Computed values

Compound & Space group & System & Functional & Calculated band gap [eV] \\
\hline
In3AlAs4 & Cm & Cm order with 46% unlike pairs & HSE06@PBE & 0.82 \\